the reaction HI* → H* + I* on Ru(0001) precovered with 1.9 (Cp) per nm², 1.59 nm² cell / r2SCAN+rVV10//rev-vdW-DF2 (remark: the same calculation in rev-vdW-DF2 missed its lab check on clean surfaces' barriers; the clean surface's value is doubtful; the clean surface's cell may differ in width) / energy of the transition state less that on the clean surface, both relative to the gas: 0.30 eV
reaction Rh(MeCp)(chd)* → Rh(MeCp)* + chd* on Rh(111) precovered with 7.6 CO per nm², 1.57 nm² cell, chd: 1,3-cyclohexadiene / RPBE//rev-vdW-DF2 (remark: the barrier may be too high, as the path starts above the reactants' lowest state; the clean surface's value is doubtful) / energy of the transition state less that on the clean surface, both relative to the gas: 0.73 eV
reaction Ir(cod)(Cp)* → Ir(cyclo[CCH2CH2CHCHCH2CH2CH])(Cp)* + H* on Ir(211) precovered with 7.7 NH per nm², 1.82 nm² cell, cod: 1,5-cyclooctadiene / rev-vdW-DF2 (remark: this method missed its lab check on clean surfaces' barriers; the clean surface was searched harder than the layer; it binds differently on the clean surface) / energy of the transition state less that on the clean surface, both relative to the gas: 2.93 eV
decomposition of adsorbed Mo(CO)$_2$ to adsorbed Mo(CO) and adsorbed CO on Mo(110) with 11.6 preadsorbed C atoms per nm², 1.12 nm² cell / optB88-vdW//rev-vdW-DF2 (remark: the same calculation in rev-vdW-DF2 missed its lab check on clean surfaces' barriers; the layer has a lower arrangement that the search missed; the surface itself rearranges; counts from the reactant's rearranged layer; the search may have missed a lower arrangement of the layer; may include a further rebuilding of the surface; the clean surface's value is doubtful) / energy of the transition state less that on the clean surface, both relative to the gas: -0.06 eV
the reaction Si3H8* → SiH3SiH2* + SiH3* on Si-terminated C54-TiSi2(111) precovered with 5.9 I per nm², 1.36 nm² cell / optB88-vdW//rev-vdW-DF2 (remark: the same calculation in rev-vdW-DF2 missed its lab check on clean surfaces' barriers; the layer has a lower arrangement that the search missed; the layer rearranges into a higher form than its reference, and a lower one may exist; it binds differently on the clean surface) / energy of the transition state less that on the clean surface, both relative to the gas: 1.29 eV
Si$_2$H$_6$* dissociation to SiH$_3$SiH$_2$* + H* on the (112) face of Si-terminated tetragonal MoSi$_2$ carrying 2.4 (CH$_3$)$_3$CN per nm², 1.65 nm² cell / rev-vdW-DF2 (remark: this method missed its lab check on clean surfaces' barriers; the clean surface's cell may differ in width; it binds differently on the clean surface) / energy of the transition state less that on the clean surface, both relative to the gas: 0.40 eV
the reaction Ni(tmeda)Cl2* + Al* → Ni(tmeda)Cl* + AlCl* on Al/Ni-terminated NiAl(110) precovered with 12.2 Al per nm², 1.64 nm² cell, tmeda: tetramethylethylenediamine / optB88-vdW//rev-vdW-DF2 (remark: the same calculation in rev-vdW-DF2 missed its lab check on clean surfaces' barriers; the surface itself rearranges; the clean surface was searched harder than the layer; the clean surface's cell may differ in width) / energy of the transition state less that on the clean surface, both relative to the gas: -0.53 eV
WOCl$_4$(ads) → WCl$_4$(ads) + O(ads) on WSi$_2$(112) (tetragonal, Si termination, H precoverage 7.2 nm⁻²), 1.24 nm² cell / r2SCAN+rVV10//rev-vdW-DF2 (remark: the same calculation in rev-vdW-DF2 missed its lab check on clean surfaces' barriers; the layer rearranges into a higher form than its reference, and a lower one may exist; the clean surface was searched harder than the layer; DFT didn't follow the whole path; it binds differently on the clean surface) / energy of the transition state less that on the clean surface, both relative to the gas: 1.00 eV